Simulation summary

HISS predicts that Ga_Si near the a-SiO2/a-InGaZnO4 interface (distance to interface 1 = 1.3 Å, in a-SiO2, O coordination number 4) (remark: one site in one model; involves a charge at which the stack's own anions bond to each other; the same calculation in HSE06 missed its lab check) has a +1/-1 trap level above the valence band edge of amorphous InGaZnO4 of 1.24 eV.
TASK gives Cu_Ga near the a-HfO2/a-InGaZnO4 interface (3.1 angstroms inside the InGaZnO4 (amorphous) from interface 1) (remark: one site in one model) a 0/-1 trap level above the valence band edge of amorphous InGaZnO4 of 1.37 eV.
HISS predicts that N_O near the a-Al2O3/a-InGaZnO4 interface (z = 0.4 Å into a-Al2O3 (z = 0 at interface 2), bonding neighbors: 2 Al, 2 In) (remark: one site in one model; a metastable level in HSE06; includes a wider rearrangement of the stack; not converged with the cell's size; the same calculation in HSE06 missed its lab check) has a +3/+2 trap level above the valence band edge of amorphous InGaZnO4 of 1.94 eV.